rev-vdW-DF2 run on hydroxylated α-cristobalite SiO₂(101) (single silanols, 4.9 OH/nm²), band of the C-C stretch of CH2 bonded to C and N (2 modes per cell) at the reacting site after the step O-H* + SiMe3(NC4H8) → O-SiMe2(NC4H8)* + CH4, in-plane cell area of 1.6 nm² (remark: the product may have lower forms) finished: bond length averaged over the stretching bonds = 1.539 Å
DFT-PBEsol run on (0001)-oriented β-Si₃N₄ with 6.0 NH₂ and 6.0 NH surface species per nm², band of the antisymmetric Si-N stretch of NH bonded to two Si (one mode per cell) at the reacting site after the step Mo(CO)6 → Mo(CO)5* + CO, in-plane cell area of 1.5 nm² (remark: the product may have lower forms) finished: bond length averaged over the stretching bonds = 1.716 Å
DFT-PBEsol run on InGaZnO₄ (amorphous, surface OH: 6.9 nm⁻²), band of the symmetric C-H stretch of CH3 bonded to C (2 modes per cell) at the reacting site before the step O-AlMe(OiPr)* + H2O → O-Al(OH)(OiPr)* + CH4 (earlier: AlMe2(OiPr) monomer binds at O-H and loses Me as CH4), in-plane cell area of 1.2 nm² (remark: one small patch, and a learned potential made the glass) finished: bond length averaged over the stretching bonds = 1.104 Å
r²SCAN+rVV10 run on bare Mo(110), band of the antisymmetric C-H stretch of CH3 bonded to N (2 modes per cell) at the reacting site before the step NMe2* → NMe* + CH3* (earlier: NMe2 is adsorbed alone), 1.1 nm² cell finished: bond length averaged over the stretching bonds = 1.098 Å, interatomic force constant along the bond axis, from the Cartesian Hessian = 28.4 eV/Å²